DFT results

Formula  Space group  Method  net spin moment μ<sub>S</sub> from a spin-orbit calculation [μB per formula unit]
La5AgPb3  P63/mcm  r2SCAN  1.99
Ba<sub>4</sub>SnBi  I4<sub>1</sub>/amd  r2SCAN  0.98
Bi4(BO3)4(O2)  P-1  r2SCAN  1.00
NaPbCd<sub>2</sub>Cl<sub>8</sub>  P2/m  r2SCAN+rVV10  0.84
Rb4NaPu3O12  C2/m  r2SCAN+U  2.74
TaV2S6  P-1  r2SCAN+rVV10  2.86
Y<sub>2</sub>AuSi<sub>2</sub>  C2/m  r2SCAN  0.65
Sc<sub>4</sub>Sn<sub>2</sub>N  I4/mmm  r2SCAN  0.53
Na<sub>5</sub>W<sub>14</sub>O<sub>44</sub>  P-1  r2SCAN+U  0.90
FeSn  C2/m  r2SCAN  2.44
Li<sub>4</sub>Ni<sub>3</sub>Sb(PO<sub>4</sub>)<sub>4</sub>  Pm  r2SCAN+U  1.00
HfCo3P2  C2/m  r2SCAN  0.80